Calculated properties

Calculations on a Hf atom (bonded to 6 O at 2.02 to 2.23 Å; 5.7 Å from the defect's centre; 4.8 Å into the amorphous Hf0.5Zr0.5O2 from the SiO2/Hf0.5Zr0.5O2 interface nearest the channel's upper face) at interstitial H (charge +1; 1.4 Å into the amorphous Hf0.5Zr0.5O2 from the SiO2/Hf0.5Zr0.5O2 interface nearest the channel's lower face) in a stack of Hf0.5Zr0.5O2/SiO2/(001) Si heterostructure with r2SCAN ΔSCF on HSE06 geometries (remark: atoms' shifts narrowly missed their lab check; one small model of the interface; a final state kept from drawing electrons into an empty level; the frozen core made Hf's shifts 21% too large in test molecules) yield a Hf 4f chemical shift from the average binding energy in the bulk-like region of the amorphous Hf0.5Zr0.5O2 in the absence of the defect of 0.21 eV.

Calculations on an aluminum vacancy paired with substitutional hafnium on the aluminum site in wurtzite aluminum nitride (charge -2, atom: Hf with 5 N at 1.93 to 2.49 Å, part of the defect) with r2SCAN ΔSCF (remark: such values missed their lab check, which had only other elements; the frozen core may make Hf's shifts 10 to 20% too large) yield a Hf 4f BE shift referenced to the hafnium-on-aluminum defect with charge +1 of -1.79 eV, an initial-state term of ΔEB(Hf 4f) (reference: Hf on the Al site, defect charge +1) of -1.74 eV and a final-state contribution to the Hf 4f core-level shift relative to Hf on the Al site in charge state +1 of -0.05 eV.